DFT results

cubic ordered In0.75Ga0.25N [P-43m], +1.5% biaxial strain in the (001) plane by LAK => strain energy per atom 2.872 meV/atom, mean in-plane stress σ∥ (positive = tensile) 2.314 GPa
hexagonal Mg2Ni [P6222], +1% biaxial strain in the (11-20) plane, other dimensions held by MACE-MPA-0 (machine-learned potential) => strain energy per atom 1.580 meV/atom, mean in-plane stress σ∥ (positive = tensile) 1.430 GPa